DFT results

DFT (r2SCAN) run on (100)-oriented ordered In0.75Al1.25O3 surface (Ia-3d) (remark: may be polar) finished: surface energy = 2.0 J/m²
r²SCAN+U run on NiGa3V4O16 (P-1) (remark: the magnetic order is undecided) finished: largest atomic moment = 1.02 μB, magnetisation = 0.04 T, lead of parallel spins over the best other order = 0.0 meV per magnetic atom